DFT results

| Crystal | Functional | Remark | Rate per path of descending the step by a hop (25 °C) [s⁻¹] | Rate per path of descending the step by a hop (100 °C) [s⁻¹] | Rate per path of descending the step by a hop (250 °C) [s⁻¹] | Rate per path of descending the step by a hop (400 °C) [s⁻¹] |
|---|---|---|---|---|---|---|
| single Cu adatom at a type-A step edge (square microfacet) of Ti(0001) | transition-state theory on PBEsol | the same calculation in r2SCAN+rVV10 missed its lab check on barriers | 0.11 | 50 | 55000 | 2.6e+06 |